monoclinic AlCaN3Si in P21 was studied in PET-OMAD-S (machine-learned potential), where its lowest q = 0 optical phonon frequency ν_opt (minus sign if imaginary) equals 180.9 cm-1. Within HSE06, a neutral Ta vacancy in Ta2CrS6 in C2/m (36-atom cell) (remark: doubtful: the average over energy may be far from the value at the Fermi level itself, and can even change the other way) is found to have an electronic density of states near the Fermi level (within about 0.4 eV) of 0.019 states/eV per atom.